Simulation summary

With HSE06, we obtain for Mg3Y3AuAgCu (P3) a DOS within ~0.4 eV of EF of 0.663 states/eV per atom.
With TASK, we obtain for a slab model of the (100) surface of Ba2OHI (thickness ≈ 12 Å, indices referred to the ordered cell, Pb substituted for the outermost Ba) a valence band maximum below the vacuum level of 4.79 eV.
Calculations on the neutral Ni_Sc defect (next to 6 Br) in Sc7NiBr12 (R-3) (40-atom supercell) with HSE06 (remark: doubtful) yield a theoretical largest eigenvalue gap in the neighborhood of the Fermi level of 0.948 eV and a theoretical HOMO-LUMO gap of 0.617 eV.
With r2SCAN, we obtain for a (010) slab of TiMo2NbC4 (C2/m) (4.6 Å slab) an E_surf of 3.11 J m⁻².